Formula & Space group & Method & Cell parameter a [Å] & Cell parameter along the c axis [Å] \\
\hline
Mg2ScTi3S8 & #166 & r2SCAN meta-GGA & 7.229 & 18.47 \\